| Formula | Symmetry | Method | V/N [Å³/atom] |
|---|---|---|---|
| KCdCl3 | Pnma | r2SCAN+rVV10 | 25.1 |
| Mg22Ti6O27 | No. 10 | r²SCAN | 9.5 |
| Pt2ZnGa | P4/mmm | r²SCAN | 14.4 |
| Na6(BO4)(BO3) | No. 7 | HSE | 12.2 |